Computed values

ErMo2SbO9 (C2/c) by hybrid DFT (HSE06) (remark: 4f levels left out) -> calculated bandgap 4.21 eV
Tb3CuAl3Ge2 (P-62m) by DFT (r2SCAN) (remark: 4f levels left out) -> calculated bandgap 0.00 eV